First-principles data

ZrN (space group Fm-3m), Ti(i) migration by HSE06 on r²SCAN geometries (remark: not checked against measurements; a hybrid on so coarse a k-mesh is unreliable in a metal) → migration barrier in all three dimensions 0.63 eV
Al vacancy on Al-terminated L12 Al3Zr(110), ideal cut, lowest-energy termination by RPBE (remark: the same calculation in r2SCAN missed its lab check on pure metals' adatoms) → Em∥, migration barrier in the [001] direction 0.88 eV, activation energy Q for [001] diffusion, formation plus migration, at exact stoichiometry and 300 °C 1.16 eV, migration barrier perpendicular to [001] 0.94 eV, sum of formation and migration energies for diffusion across [001], stoichiometric composition at 300 °C 1.22 eV
W2C (space group P-31m), Si(i) migration by PBEsol on r²SCAN geometries (remark: not checked against measurements) → migration barrier within the (001) plane 1.31 eV, migration barrier in all three dimensions 2.34 eV, transition-state solution energy of Si, highest saddle, vs. elemental bulk Si 5.18 eV
Al_ad on La-terminated C15-Al2La(331), ideal cut, lowest-energy termination by DFT-r2SCAN (remark: this method missed its lab check on pure metals' adatoms; uses lower magnetic states in which it wasn't relaxed; this ideal face wouldn't be stable in equilibrium) → Em∥, migration barrier in the [-110] direction 0.73 eV, barrier height for diffusion in the [-110] direction (lowest metastable state on the path taken as zero) 0.49 eV
diffusion of the Si self-interstitial along the (110) twin boundary in MnP-type NiSi by DFT-r2SCAN (remark: not checked against measurements; the defect's lowest form includes an antisite, and might come apart; a path might leave an antisite behind; may depend on the cell's width) → barrier height for diffusive migration along [1-10] 1.20 eV, lowest-direction migration energy relative to bulk 0.05 eV, migration barrier in the easiest direction minus the bulk's, plus the segregation energy -0.58 eV
Au, gold-vacancy-assisted migration of gold-site manganese, path: the lowest for long-range travel by DFT-PBEsol → migration energy ΔEm 0.83 eV
CuAl2 (space group I4/mcm), lithium diffusing by the vacancy mechanism, on Al's site, paired with a vacancy of Al by PBEsol on r²SCAN geometries (remark: not checked against measurements; an upper bound; activation energies built on it missed their lab check) → migration barrier within the (110) plane 1.00 eV, Em (3D), upper bound 1.46 eV, peak energy of the highest impurity–vacancy exchange step, measured from the most strongly bound impurity–vacancy pair 0.64 eV
3C-SiC, Mg(i) migration, path: the lowest for long-range travel, charge +2 by DFT-r2SCAN (remark: not checked against measurements) → migration energy ΔEm 2.59 eV, ΔVm (> 0 if the migration barrier rises under compression) 1.6 Å³, strain derivative of the migration barrier for biaxial strain in the (001) plane (tensile positive) -31 meV/%, lower limit over orientations of the slope of hopping barrier versus tensile strain, uniaxial loading along [110] -80 meV/%, (∂Em/∂ε)_max over orientations, uniaxial stress along [110], tension positive 48 meV/%
GaN, As(i) migration, path: the lowest for long-range travel within one plane, charge +3 by DFT-HSE06 (remark: not checked against measurements) → migration energy ΔEm 1.18 eV
TiSi2 (space group Fddd), Sn migration by the vacancy mechanism, on Si's site, paired with a vacancy of Si, axes a < b < c by DFT-r2SCAN (remark: not checked against measurements; activation energies built on it missed their lab check) → migration barrier within the (001) plane 0.83 eV, Em (3D), upper bound 0.98 eV, peak energy of the highest impurity–vacancy exchange step, measured from the most strongly bound impurity–vacancy pair 0.75 eV
single Hf vacancy at the mixed Hf/Si-terminated HfSi(001) surface (FeB type), ideal cut, lowest-energy termination by DFT-PBEsol (remark: the same calculation in r2SCAN missed its lab check on pure metals' adatoms; this ideal face wouldn't be stable in equilibrium) → Em∥, migration barrier in the [010] direction 1.76 eV, activation energy Q for [010] diffusion, formation plus migration, at exact stoichiometry and 300 °C 2.44 eV
Ta2C (space group P-3m1), ruthenium diffusing by the vacancy mechanism, on Ta's site, paired with a vacancy of Ta by DFT-r2SCAN (remark: not checked against measurements; a structure wasn't relaxed in its final electronic state; activation energies built on it missed their lab check) → migration barrier within the (001) plane 3.19 eV, Em (3D), upper bound 3.61 eV, peak energy of the highest impurity–vacancy exchange step, measured from the most strongly bound impurity–vacancy pair 3.19 eV
fluorite-type CoSi2 (space group Fm-3m), As migration by the vacancy mechanism, path: the lowest for long-range travel, on Si's site, paired with a vacancy of Si by DFT-PBEsol (remark: not checked against measurements) → migration energy ΔEm 1.77 eV
Al monovacancy on the Al termination of CsCl-type ScAl(100), ideal cut, lowest-energy termination by RPBE (remark: the same calculation in r2SCAN missed its lab check on pure metals' adatoms) → migration activation energy 1.08 eV, effective diffusion barrier, formation energy plus migration barrier, stoichiometric crystal at 300 °C 1.42 eV
Ru, ruthenium-vacancy-assisted migration of ruthenium-site cobalt, path: the lowest for long-range travel by DFT-r2SCAN → migration energy ΔEm 2.01 eV
anatase TiO2 (space group I4_1/amd), Zr(i) migration, path: the lowest for long-range travel, charge +4 by DFT-HSE06 (remark: not checked against measurements) → migration energy ΔEm 2.13 eV, ΔVm (> 0 if the migration barrier rises under compression) -3.0 Å³, strain derivative of the migration barrier for biaxial strain in the (001) plane (tensile positive) 21 meV/%, lower limit over orientations of the slope of hopping barrier versus tensile strain, uniaxial loading along [100] -116 meV/%, (∂Em/∂ε)_max over orientations, uniaxial stress along [100], tension positive 133 meV/%
TaSi2 (space group P6_222), silicon vacancy (V(Si)) diffusion, self-diffusion by PBEsol on r²SCAN geometries (remark: not checked against measurements; activation energies built on it missed their lab check) → migration barrier within the (001) plane 0.69 eV, Em (3D), upper bound 0.87 eV
diffusion of the Co vacancy along the coincidence interface of B20 CoSi(001) with N-terminated TiN(111), matched at 6:15 surface cells, rotated by 0°, TiN strained by 1.5% and -2.4% by RPBE (remark: the same calculation in r2SCAN missed its lab check; an idealized interface; not relaxed in its magnetic state; the interface was relaxed in a higher electronic state) → barrier height for diffusive migration along [100] 1.78 eV, barrier height for diffusive migration along [010] 2.32 eV
alpha-Ti (space group P63/mmc), In migration by the vacancy mechanism, path: the lowest for long-range travel within one plane, on Ti's site, paired with a vacancy of Ti by DFT-r2SCAN → migration energy ΔEm 0.56 eV
Al5W (space group P6_322), aluminum self-interstitial by DFT-PBEsol (remark: the same calculation in r2SCAN missed its lab check on diffusion in compounds) → Em in the basal plane 0.22 eV, Q⊥c (formation plus migration), stoichiometric crystal at 300 °C 4.72 eV, migration barrier along c 0.11 eV, activation energy for diffusion along c (formation + migration), stoichiometric crystal at 300 °C 4.61 eV
Al3Ti (space group I4/mmm), titanium monovacancy, D022 structure by DFT-PBEsol (remark: the same calculation in r2SCAN missed its lab check on diffusion in compounds) → Em in the basal plane 2.72 eV, Q⊥c (formation plus migration), stoichiometric crystal at 300 °C 4.19 eV
adsorbed Si atom on Si-terminated PdSi(100) (MnP structure), ideal cut by RPBE (remark: the same calculation in r2SCAN missed its lab check on pure metals' adatoms; a lower path may exist; another, rearranged cut of this plane is lower; this ideal face wouldn't be stable in equilibrium) → Em∥, migration barrier in the [010] direction 0.32 eV, migration barrier perpendicular to [010] 0.59 eV, migration barrier across [010] relative to the lowest metastable state on the path 0.50 eV
Ti5Si3 (space group P63/mcm), Li migration by the interstitial mechanism by optB86b-vdW on r²SCAN geometries (remark: not checked against measurements) → energy barrier for migration parallel to [001] 0.23 eV, migration barrier in all three dimensions 2.19 eV, transition-state solution energy of Li, highest saddle, vs. elemental bulk Li 2.07 eV
the Al vacancy on Al/Y-terminated D019 Al3Y(10-10), ideal cut, lowest-energy termination by DFT-PBEsol (remark: the same calculation in r2SCAN missed its lab check on pure metals' adatoms) → Em∥, migration barrier in the [001] direction 0.89 eV, activation energy Q for [001] diffusion, formation plus migration, at exact stoichiometry and 300 °C 1.99 eV